4H-SiC (P6_3mc), substitutional aluminum impurity at the silicon site, 4H polytype, charge -1, on the Si site with 4 C at 1.89 to 1.90 Å, atom: C with 3 Si at 1.85 Å and 1 Al at 1.97 Å, 2.0 Å from the defect by HSE06 ΔSCF on r2SCAN geometries (remark: such values missed their lab check) -> carbon 1s core-electron binding energy minus its value at the same site in the defect-free lattice -1.08 eV, C 1s core-level binding energy shift relative to the average over C sites in the perfect crystal -1.05 eV
CH2CO* → CH2* + CO* reaction on nickel-terminated δ-Ni2Si(100) (axes b < a < c) by rev-vdW-DF2 (remark: not checked against measurements) -> reaction energy at infinite separation of the adsorbed species -0.52 eV
the reaction CH3C(C)CHC(C)CH3* → CH3C(C)CHC(C)CH2* + H* on Ru(0001) by rev-vdW-DF2 (remark: not checked against measurements) -> reaction energy at infinite separation of the adsorbed species 0.09 eV
Al2Ba3Ge2 (Immm), structure optimized with r2SCAN, axes chosen so that c > b > a by r2SCAN + Boltzmann transport with a constant mean free path (remark: not checked against measurements) -> three-axis average of the transverse orbital MR at a field-mean free path product of 100 T nm 1.0 %, three-axis average of the transverse orbital MR at a field-mean free path product of 1000 T nm 43 %, ordinary (orbital) longitudinal magnetoresistance averaged over three axes at a field–mean-free-path product of 100 T nm 0.35 %, ordinary (orbital) longitudinal magnetoresistance averaged over three axes at a field–mean-free-path product of 1000 T nm 5.1 %
m-HfO2, substitutional strontium impurity at the hafnium site, charge -2, atom: Hf with 7 O at 2.00 to 2.29 Å, 3.3 Å from the defect by PBEsol ΔSCF on r2SCAN geometries (remark: such values missed their lab check, which had only other elements; the frozen core may make Hf's shifts 10 to 20% too large) -> Hf 4f core-level binding energy shift from the defect-free crystal -0.60 eV
non-crystalline InGaZnO4 formed by cooling at 3 kelvin per picosecond, Zn atom (bonded to 4 O; 3.53 Å from the defect) at an O vacancy (charge 0; the missing O was bonded to 2 Ga and 2 Zn; nearest metals Ga at 1.5 Å, Zn at 1.8 Å, Zn at 1.9 Å, Ga at 2.4 Å and Zn at 3.5 Å) by r2SCAN (remark: such values missed their lab check; a learned potential made the glass) -> ⁶⁷Zn NQCC (C_Q) -31.1 MHz, asymmetry parameter of the nuclear quadrupole interaction 0.84
C14 Ru2Sc, DFT-r2SCAN optimised crystal structure by r2SCAN + Boltzmann transport with a constant relaxation time (remark: this method missed its lab check on Hall coefficients for a constant mean free path; a component's sign depends on the scattering that is assumed; so anisotropic that a polycrystal's value can lie far from the mean) -> ordinary low-field Hall coefficient R_H for B ∥ a at 295 K (negative for electrons) 2.46 ×10⁻¹⁰ m³/C, low-field ordinary R_H (295 K, H ∥ c) 2.78 ×10⁻¹⁰ m³/C, orientation-averaged normal Hall coefficient at 295 K (low field, negative for n-type conduction) 2.56 ×10⁻¹⁰ m³/C
the gas-phase dissociation Mo(PMe3) → Mo + PMe3 by r2SCAN-D4//ωB97X-D3(BJ) (remark: not checked against measurements; a ground state's spin is unsure) -> ΔE_diss(0 K) 0.45 eV